First-principles data

| Compound | Symmetry | Method | Result |
|---|---|---|---|
| ZrV2N | P4/nmm | HSE06 | DOS within ~0.2 eV of EF 0.686 states/eV per atom |
| CuTiF6 | Fm-3m | PBEsol | lowest zone-center optical phonon frequency (negative if imaginary) -37.33 cm⁻¹ |
| hafnium ruthenium phosphide (HfRu2P2) | I4/mmm | PBEsol | single-crystal elastic constant C33 418.7 GPa; single-crystal elastic constant C44 61.14 GPa; Poisson's ratio (Hill) 0.323; polycrystalline longitudinal sound velocity 5.953 km s⁻¹; transverse acoustic velocity vT in polycrystalline form 3.045 km s⁻¹; elastic Debye temperature θD 418.5 K |
| scandium indium nitride (Sc2In3N5) | Imm2 | TASK | reciprocal of the direction-averaged inverse hole effective mass 0.725 m_0 |